At the r²SCAN+rVV10 level, CaNi2B2 [C2/c] shows a V/N of 12.0 Å³ per atom.